## gas-phase reaction MoO₂Cl₂ + PH₃ → MoO₂(PH₂)Cl + HCl
transition-state theory with Eckart tunneling on PBE0-D3(BJ)//ωB97X-D3(BJ) results
remark: the same calculation in ωB97M-V missed its lab check on rates
log10 of the high-pressure-limit rate constant (cm³ molecule⁻¹ s⁻¹) at 100 °C: -27.8
log10 of the high-pressure-limit rate constant (cm³ molecule⁻¹ s⁻¹) at 200 °C: -24.7
log10 of the high-pressure-limit rate constant (cm³ molecule⁻¹ s⁻¹) at 300 °C: -22.6
log10 of the high-pressure-limit rate constant (cm³ molecule⁻¹ s⁻¹) at 400 °C: -21.1

## abstraction reaction VCl₄ + CH₃ → VCl₃ + CH₃Cl in the gas phase
transition-state theory with Eckart tunneling on CCSD(T)//ωB97X-D3(BJ) results
remark: not checked against measurements; a large T1 diagnostic; its basis overbinds saddles with such heavy atoms, so the barrier is probably too low
log10 of the high-pressure-limit rate constant (cm³ molecule⁻¹ s⁻¹) at 100 °C: -14.1
log10 of the high-pressure-limit rate constant (cm³ molecule⁻¹ s⁻¹) at 200 °C: -13.6
log10 of the high-pressure-limit rate constant (cm³ molecule⁻¹ s⁻¹) at 300 °C: -13.3
log10 of the high-pressure-limit rate constant (cm³ molecule⁻¹ s⁻¹) at 400 °C: -13.0

## gas-phase reaction GeCl(OH)₃ + H₂O → Ge(OH)₄ + HCl
transition-state theory with Eckart tunneling on CCSD(T)//ωB97X-D3(BJ) results
remark: the same calculation in ωB97M-V missed its lab check on rates; its basis overbinds saddles with such heavy atoms, so the barrier is probably too low
log10 of the high-pressure-limit rate constant (cm³ molecule⁻¹ s⁻¹) at 100 °C: -22.2
log10 of the high-pressure-limit rate constant (cm³ molecule⁻¹ s⁻¹) at 200 °C: -20.6
log10 of the high-pressure-limit rate constant (cm³ molecule⁻¹ s⁻¹) at 300 °C: -19.6
log10 of the high-pressure-limit rate constant (cm³ molecule⁻¹ s⁻¹) at 400 °C: -18.8

## gas-phase reaction Ru(dmbd)(CO)2 + Si(CH3)(OSiH3)3 → Ru(Si(OSiH3)3)(dmbd)(CH3)(CO)2, second reactant: a molecular model of a methyl; surface modeled: a low-k organosilicate; dmbd: 2,3-dimethylbutadiene
transition-state theory with Eckart tunneling on PW6B95-D3(BJ)//ωB97X-D3(BJ) results
remark: not checked against measurements; the pair has a much lower bound form, so the molecule may stay on the site instead; part of the path wasn't followed, so the barrier may be higher
log10 of the high-pressure-limit rate constant (cm³ molecule⁻¹ s⁻¹) at 100 °C: -22.7
log10 of the high-pressure-limit rate constant (cm³ molecule⁻¹ s⁻¹) at 200 °C: -21.6
log10 of the high-pressure-limit rate constant (cm³ molecule⁻¹ s⁻¹) at 300 °C: -20.9
log10 of the high-pressure-limit rate constant (cm³ molecule⁻¹ s⁻¹) at 400 °C: -20.4

## gas-phase reaction W(CH₃)₄(NH₂)₂ + NH₃ → W(CH₃)₃(NH₂)₃ + CH₄
transition-state theory with Eckart tunneling on r²SCAN-D4//ωB97X-D3(BJ) results
remark: the same calculation in ωB97M-V missed its lab check on rates
log10 of the high-pressure-limit rate constant (cm³ molecule⁻¹ s⁻¹) at 100 °C: -21.4
log10 of the high-pressure-limit rate constant (cm³ molecule⁻¹ s⁻¹) at 200 °C: -20.0
log10 of the high-pressure-limit rate constant (cm³ molecule⁻¹ s⁻¹) at 300 °C: -19.0
log10 of the high-pressure-limit rate constant (cm³ molecule⁻¹ s⁻¹) at 400 °C: -18.2

## gas-phase protolysis SiCl(CH3)3 + CH3C(O)OH → SiCl(CH3)2(OC(CH3)(O)) + CH4
transition-state theory with Eckart tunneling on ωB97M-V//ωB97X-D3(BJ) results
remark: this method missed its lab check on rates
log10 of the high-pressure-limit rate constant (cm³ molecule⁻¹ s⁻¹) at 100 °C: -35.6
log10 of the high-pressure-limit rate constant (cm³ molecule⁻¹ s⁻¹) at 200 °C: -31.4
log10 of the high-pressure-limit rate constant (cm³ molecule⁻¹ s⁻¹) at 300 °C: -28.7
log10 of the high-pressure-limit rate constant (cm³ molecule⁻¹ s⁻¹) at 400 °C: -26.7

## gas-phase oxidative addition of HF to RhCl(CO) to form RhHClF(CO)
transition-state theory with Eckart tunneling on CCSD(T)//ωB97X-D3(BJ) results
remark: the same calculation in ωB97M-V missed its lab check on rates; needs a change of spin, so may be far slower; another path, which needs no crossing of spins, may set the rate; may be far slower at low pressure; its basis overbinds saddles with such heavy atoms, so the barrier is probably too low
log10 of the singlet-channel high-pressure limiting rate coefficient in cm³ molecule⁻¹ s⁻¹ at 100 °C: -18.1
log10 of the singlet-channel high-pressure limiting rate coefficient in cm³ molecule⁻¹ s⁻¹ at 200 °C: -16.9
log10 of the singlet-channel high-pressure limiting rate coefficient in cm³ molecule⁻¹ s⁻¹ at 300 °C: -16.1
log10 of the singlet-channel high-pressure limiting rate coefficient in cm³ molecule⁻¹ s⁻¹ at 400 °C: -15.5

## gas-phase reaction WHBr₄ + H₂ → WH₂Br₃ + HBr
transition-state theory with Eckart tunneling on CCSD(T)//ωB97X-D3(BJ) (ωB97X-V for some structures) results
remark: the same calculation in ωB97M-V missed its lab check on rates; strong spin-orbit coupling is left out; its basis overbinds saddles with such heavy atoms, so the barrier is probably too low
log10 of the high-pressure-limit rate constant (cm³ molecule⁻¹ s⁻¹) at 100 °C: -23.6
log10 of the high-pressure-limit rate constant (cm³ molecule⁻¹ s⁻¹) at 200 °C: -21.1
log10 of the high-pressure-limit rate constant (cm³ molecule⁻¹ s⁻¹) at 300 °C: -19.4
log10 of the high-pressure-limit rate constant (cm³ molecule⁻¹ s⁻¹) at 400 °C: -18.2

## gas-phase reaction of Al(CH₃CH(CH₃)O)(CH₃)₂ with PH₃ to form Al(CH₃CH(CH₃)O)(CH₃)(PH₂) and CH₄
transition-state theory with Eckart tunneling on r²SCAN-D4//ωB97X-D3(BJ) results
remark: the same calculation in ωB97M-V missed its lab check on rates
log10 of the high-pressure-limit rate constant (cm³ molecule⁻¹ s⁻¹) at 100 °C: -25.1
log10 of the high-pressure-limit rate constant (cm³ molecule⁻¹ s⁻¹) at 200 °C: -22.9
log10 of the high-pressure-limit rate constant (cm³ molecule⁻¹ s⁻¹) at 300 °C: -21.4
log10 of the high-pressure-limit rate constant (cm³ molecule⁻¹ s⁻¹) at 400 °C: -20.3

## gas-phase reaction Sn(CH₃O)₂Cl₂ + CH₃OH → Sn(CH₃O)₃Cl + HCl
transition-state theory with Eckart tunneling on PW6B95-D3(BJ)//ωB97X-D3(BJ) results
remark: the same calculation in ωB97M-V missed its lab check on rates
log10 of the high-pressure-limit rate constant (cm³ molecule⁻¹ s⁻¹) at 100 °C: -21.2
log10 of the high-pressure-limit rate constant (cm³ molecule⁻¹ s⁻¹) at 200 °C: -19.8
log10 of the high-pressure-limit rate constant (cm³ molecule⁻¹ s⁻¹) at 300 °C: -18.8
log10 of the high-pressure-limit rate constant (cm³ molecule⁻¹ s⁻¹) at 400 °C: -18.1

## bimolecular gas-phase exchange In(C₂H₅)F₂ + Zn(C₂H₅)₂ → In(C₂H₅)₂F + Zn(C₂H₅)F
transition-state theory with Eckart tunneling on PW6B95-D3(BJ)//ωB97X-D3(BJ) results
remark: not checked against measurements; overstated, as the saddle lies below the reactants; the pair may be trapped as a complex
log10 of the high-pressure-limit rate constant (cm³ molecule⁻¹ s⁻¹) at 100 °C: -9.8
log10 of the high-pressure-limit rate constant (cm³ molecule⁻¹ s⁻¹) at 200 °C: -10.9
log10 of the high-pressure-limit rate constant (cm³ molecule⁻¹ s⁻¹) at 300 °C: -11.8
log10 of the high-pressure-limit rate constant (cm³ molecule⁻¹ s⁻¹) at 400 °C: -12.4

## gas-phase metathesis of Ta(CH₃)₃Cl₂ with SiH₃N(CH₃)₂ to form Ta(N(CH₃)₂)(CH₃)₂Cl₂ and SiH₃CH₃
transition-state theory with Eckart tunneling on PW6B95-D3(BJ)//ωB97X-D3(BJ) results
remark: not checked against measurements
log10 of the high-pressure-limit rate constant (cm³ molecule⁻¹ s⁻¹) at 100 °C: -28.1
log10 of the high-pressure-limit rate constant (cm³ molecule⁻¹ s⁻¹) at 200 °C: -25.9
log10 of the high-pressure-limit rate constant (cm³ molecule⁻¹ s⁻¹) at 300 °C: -24.3
log10 of the high-pressure-limit rate constant (cm³ molecule⁻¹ s⁻¹) at 400 °C: -23.2

## gas-phase oxidative addition of HBr to Pt(CH₃)₂(CO) to form PtH(CH₃)₂Br(CO)
transition-state theory with Eckart tunneling on ωB97M-V//ωB97X-D3(BJ) results
remark: this method missed its lab check on rates; part of the path wasn't followed, so the barrier may be higher; overstated, as the saddle lies below the reactants; may be far slower at low pressure
log10 of the high-pressure-limit rate constant (cm³ molecule⁻¹ s⁻¹) at 100 °C: -10.0
log10 of the high-pressure-limit rate constant (cm³ molecule⁻¹ s⁻¹) at 200 °C: -10.5
log10 of the high-pressure-limit rate constant (cm³ molecule⁻¹ s⁻¹) at 300 °C: -10.9
log10 of the high-pressure-limit rate constant (cm³ molecule⁻¹ s⁻¹) at 400 °C: -11.2

## gas-phase reaction Ta(CH₃)₃Cl₂ + N₂H₄ → Ta(NH₂NH)(CH₃)₂Cl₂ + CH₄
transition-state theory with Eckart tunneling on CCSD(T)//ωB97X-D3(BJ) results
remark: the same calculation in ωB97M-V missed its lab check on rates; its basis overbinds saddles with such heavy atoms, so the barrier is probably too low
log10 of the high-pressure-limit rate constant (cm³ molecule⁻¹ s⁻¹) at 100 °C: -17.6
log10 of the high-pressure-limit rate constant (cm³ molecule⁻¹ s⁻¹) at 200 °C: -17.3
log10 of the high-pressure-limit rate constant (cm³ molecule⁻¹ s⁻¹) at 300 °C: -16.9
log10 of the high-pressure-limit rate constant (cm³ molecule⁻¹ s⁻¹) at 400 °C: -16.7

## gas-phase oxidative addition of Si₂H₆ to RuH₂(PF₃)₃ to form RuH₂(SiH₃)₂(PF₃)₃
transition-state theory with Eckart tunneling on r²SCAN-D4//ωB97X-D3(BJ) results
remark: the same calculation in ωB97M-V missed its lab check on rates; overstated, as the saddle lies below the reactants; may be far slower at low pressure
log10 of the high-pressure-limit rate constant (cm³ molecule⁻¹ s⁻¹) at 100 °C: -13.0
log10 of the high-pressure-limit rate constant (cm³ molecule⁻¹ s⁻¹) at 200 °C: -13.5
log10 of the high-pressure-limit rate constant (cm³ molecule⁻¹ s⁻¹) at 300 °C: -13.8
log10 of the high-pressure-limit rate constant (cm³ molecule⁻¹ s⁻¹) at 400 °C: -14.0

## gas-phase reaction Ti(CH₃O)Cl₃ + CH₃OH → Ti(CH₃O)₂Cl₂ + HCl
transition-state theory with Eckart tunneling on CCSD(T)//ωB97X-D3(BJ) results
remark: the same calculation in ωB97M-V missed its lab check on rates; its basis overbinds saddles with such heavy atoms, so the barrier is probably too low
log10 of the high-pressure-limit rate constant (cm³ molecule⁻¹ s⁻¹) at 100 °C: -17.0
log10 of the high-pressure-limit rate constant (cm³ molecule⁻¹ s⁻¹) at 200 °C: -16.4
log10 of the high-pressure-limit rate constant (cm³ molecule⁻¹ s⁻¹) at 300 °C: -16.0
log10 of the high-pressure-limit rate constant (cm³ molecule⁻¹ s⁻¹) at 400 °C: -15.7

## gas-phase reaction CoCp(CO)2 + SiCl(OSiH3)3 → CoCl(CO)2 + Si(OSiH3)3(cyclo[CHCHCHCHCH]), second reactant: a molecular model of a chloride; surface modeled: silica
transition-state theory with Eckart tunneling on PBE0-D3(BJ)//ωB97X-D3(BJ) results
remark: not checked against measurements; needs a change of spin, so may be far slower; another path, which needs no crossing of spins, may set the rate
log10 of the high-pressure-limit rate constant (cm³ molecule⁻¹ s⁻¹) for the triplet pathway at 100 °C: -36.1
log10 of the high-pressure-limit rate constant (cm³ molecule⁻¹ s⁻¹) for the triplet pathway at 200 °C: -31.9
log10 of the high-pressure-limit rate constant (cm³ molecule⁻¹ s⁻¹) for the triplet pathway at 300 °C: -29.0
log10 of the high-pressure-limit rate constant (cm³ molecule⁻¹ s⁻¹) for the triplet pathway at 400 °C: -27.0

## gas-phase reaction RhF₆ + HCOOH → Rh(HCOO)F₅ + HF
transition-state theory with Eckart tunneling on r²SCAN-D4//ωB97X-D3(BJ) results
remark: the same calculation in ωB97M-V missed its lab check on rates; another path may be far faster
log10 of the high-pressure-limit rate constant (cm³ molecule⁻¹ s⁻¹) at 100 °C: -34.1
log10 of the high-pressure-limit rate constant (cm³ molecule⁻¹ s⁻¹) at 200 °C: -29.6
log10 of the high-pressure-limit rate constant (cm³ molecule⁻¹ s⁻¹) at 300 °C: -26.6
log10 of the high-pressure-limit rate constant (cm³ molecule⁻¹ s⁻¹) at 400 °C: -24.5

## the gas-phase oxidative addition CuCp + SiH2Cl2 → Cu(SiH2Cl)CpCl
transition-state theory with Eckart tunneling on CCSD(T)//ωB97X-D3(BJ) results
remark: the same calculation in ωB97M-V missed its lab check on rates; overstated, as the saddle lies below the reactants; may be far slower at low pressure; its basis overbinds saddles with such heavy atoms, so the barrier is probably too low
log10 of the high-pressure-limit rate constant (cm³ molecule⁻¹ s⁻¹) at 100 °C: -9.5
log10 of the high-pressure-limit rate constant (cm³ molecule⁻¹ s⁻¹) at 200 °C: -9.5
log10 of the high-pressure-limit rate constant (cm³ molecule⁻¹ s⁻¹) at 300 °C: -9.8
log10 of the high-pressure-limit rate constant (cm³ molecule⁻¹ s⁻¹) at 400 °C: -10.3

## protonolysis channel of the gas-phase Al(CH₃)₂Cl + CH₃CH(CH₃)OH reaction leading to Al(CH₃CH(CH₃)O)(CH₃)Cl + CH₄
transition-state theory with Eckart tunneling on r²SCAN-D4//ωB97X-D3(BJ) results
remark: the same calculation in ωB97M-V missed its lab check on rates; overstated, as the saddle lies below the reactants
log10 of the high-pressure-limit rate constant (cm³ molecule⁻¹ s⁻¹) at 100 °C: -10.1
log10 of the high-pressure-limit rate constant (cm³ molecule⁻¹ s⁻¹) at 200 °C: -11.2
log10 of the high-pressure-limit rate constant (cm³ molecule⁻¹ s⁻¹) at 300 °C: -11.9
log10 of the high-pressure-limit rate constant (cm³ molecule⁻¹ s⁻¹) at 400 °C: -12.4

## gas-phase reaction W(NH₂)₂F₄ + NH₃ → W(NH₂)₃F₃ + HF
transition-state theory with Eckart tunneling on CCSD(T)//ωB97X-D3(BJ) results
remark: the same calculation in ωB97M-V missed its lab check on rates; its basis overbinds saddles with such heavy atoms, so the barrier is probably too low
log10 of the high-pressure-limit rate constant (cm³ molecule⁻¹ s⁻¹) at 100 °C: -24.2
log10 of the high-pressure-limit rate constant (cm³ molecule⁻¹ s⁻¹) at 200 °C: -22.1
log10 of the high-pressure-limit rate constant (cm³ molecule⁻¹ s⁻¹) at 300 °C: -20.7
log10 of the high-pressure-limit rate constant (cm³ molecule⁻¹ s⁻¹) at 400 °C: -19.8

## SiH(CH₂)(CH₃)₂ + HCl abstraction channel of the gas-phase Cl + SiH(CH₃)₃ reaction
transition-state theory with Eckart tunneling on CCSD(T)//ωB97X-D3(BJ) results
remark: this method's rates of abstraction were about tenfold off measurements
log10 of the high-pressure-limit rate constant (cm³ molecule⁻¹ s⁻¹) at 100 °C: -11.1
log10 of the high-pressure-limit rate constant (cm³ molecule⁻¹ s⁻¹) at 200 °C: -11.2
log10 of the high-pressure-limit rate constant (cm³ molecule⁻¹ s⁻¹) at 300 °C: -11.2
log10 of the high-pressure-limit rate constant (cm³ molecule⁻¹ s⁻¹) at 400 °C: -11.2

## gas-phase reaction Ta(OH)₃Br₂ + H₂O → Ta(OH)₄Br + HBr
transition-state theory with Eckart tunneling on PW6B95-D3(BJ)//ωB97X-D3(BJ) results
remark: the same calculation in ωB97M-V missed its lab check on rates; overstated, as the saddle lies below the reactants
log10 of the high-pressure-limit rate constant (cm³ molecule⁻¹ s⁻¹) at 100 °C: -13.5
log10 of the high-pressure-limit rate constant (cm³ molecule⁻¹ s⁻¹) at 200 °C: -13.7
log10 of the high-pressure-limit rate constant (cm³ molecule⁻¹ s⁻¹) at 300 °C: -13.7
log10 of the high-pressure-limit rate constant (cm³ molecule⁻¹ s⁻¹) at 400 °C: -13.8

## the gas-phase protolysis ZrCl4 + PH3 → Zr(PH2)Cl3 + HCl
transition-state theory with Eckart tunneling on CCSD(T)//ωB97X-D3(BJ) results
remark: the same calculation in ωB97M-V missed its lab check on rates; its basis overbinds saddles with such heavy atoms, so the barrier is probably too low
log10 of the high-pressure-limit rate constant (cm³ molecule⁻¹ s⁻¹) at 100 °C: -33.8
log10 of the high-pressure-limit rate constant (cm³ molecule⁻¹ s⁻¹) at 200 °C: -29.2
log10 of the high-pressure-limit rate constant (cm³ molecule⁻¹ s⁻¹) at 300 °C: -26.3
log10 of the high-pressure-limit rate constant (cm³ molecule⁻¹ s⁻¹) at 400 °C: -24.1